rubidium metazirconate (Rb₂ZrO₃) (Cmcm, no. 63) by r2SCAN+rVV10 → shear modulus G 22 GPa, Young modulus 59 GPa